Simulation summary

## hexagonal La2O3, neutral lanthanum vacancy, 30 atoms per supercell
PBE results
net μ_spin per cell: 3 Bohr magnetons
largest single-site spin moment (m_max): 0.291 Bohr magnetons

## SiO2 in I4/mcm, antimony incorporated on the silicon sublattice, substitution level 1/8
PBE+D3 results
net μ_spin per cell: 1 Bohr magnetons
largest single-site spin moment (m_max): 0.470 Bohr magnetons

## ScPO4 in I-4, lead incorporated on the scandium sublattice, substitution level 1/4
mBJ results
net μ_spin per cell: 1 Bohr magnetons
largest single-site spin moment (m_max): 0.180 Bohr magnetons

## LaYAl2O6 in R32, cadmium incorporated on the aluminum sublattice, substitution level 1/8
PBE0 results
net μ_spin per cell: 1 Bohr magnetons

## ZrHfO4 in I-4m2, neutral zirconium vacancy, 30 atoms per supercell
PBEsol results
net μ_spin per cell: 4 Bohr magnetons
largest single-site spin moment (m_max): 0.502 Bohr magnetons

## AuBr in P42/ncm, Pb substituting for Au, under -1.6% of biaxial strain in the (001) plane, 1 in 16
MS2 results
remark: doubtful: the moment doesn't fit the electron count, so bands are partly filled on this k-mesh
net μ_spin per cell: 0.556 Bohr magnetons
largest single-site spin moment (m_max): 0.061 Bohr magnetons

## wurtzite AlN in P63mc, neutral H interstitial, 36-atom cell
PBEsol results
net μ_spin per cell: 1 Bohr magnetons
largest single-site spin moment (m_max): 0.264 Bohr magnetons

## ZnGeN2 in R3m, C substituting for N (next to 1 Ge and 3 Zn), under -0.8% of biaxial strain in the (0001) plane (on the ordered crystal's own axes), 1 in 14
PBE results
remark: doubtful: the moment doesn't fit the electron count, so bands are partly filled on this k-mesh
net μ_spin per cell: 0.677 Bohr magnetons
largest single-site spin moment (m_max): 0.130 Bohr magnetons

## Li4Cl3Br in Cmmm, tellurium incorporated on the chlorine sublattice (site 2 of 2), substitution level 1/12
RPBE results
net μ_spin per cell: 1 Bohr magnetons
largest single-site spin moment (m_max): 0.635 Bohr magnetons

## HgZn2Sn3P6 in P-4m2, In substituting for Sn (site 2 of 2), 1 in 6
HSE03 results
remark: doubtful: a missing or small moment may come from starting with too little spin, or none
net μ_spin per cell: 0.002 Bohr magnetons
largest single-site spin moment (m_max): 0.000 Bohr magnetons

## beta-Ga2O3, tin incorporated on the gallium sublattice (4-fold site), Sn doping level: 12.5%
LDA results
remark: doubtful
net μ_spin per cell: 0.252 Bohr magnetons
largest single-site spin moment (m_max): 0.155 Bohr magnetons

## epsilon-CoSi, neutral interstitial boron atom, 32 atoms per supercell
PBEsol results
remark: doubtful
net μ_spin per cell: 0.386 Bohr magnetons
largest single-site spin moment (m_max): 0.052 Bohr magnetons

## PbTiO3 in Cmm2, phosphorus incorporated on the oxygen sublattice (2-fold site), -2.4% biaxial strain in the (110) plane, 1/24 doping
r2SCAN results
net μ_spin per cell: 1 Bohr magnetons
largest single-site spin moment (m_max): 0.320 Bohr magnetons

## KTaO3 in Pm-3m, neutral tantalum vacancy, 40 atoms per supercell
revPBE results
remark: doubtful: the moment doesn't fit the electron count, so bands are partly filled on this k-mesh
net μ_spin per cell: 4.853 Bohr magnetons
largest single-site spin moment (m_max): 0.484 Bohr magnetons

## CrF3 in R-3c, zinc incorporated on the chromium sublattice, substitution level 1/8
LAK results
net μ_spin per cell: 20 Bohr magnetons
largest single-site spin moment (m_max): 2.846 Bohr magnetons

## K2ClBr in R-3m, selenium incorporated on the chlorine sublattice, Se doping level: 25%
rSCAN results
net μ_spin per cell: 1 Bohr magnetons
largest single-site spin moment (m_max): 0.362 Bohr magnetons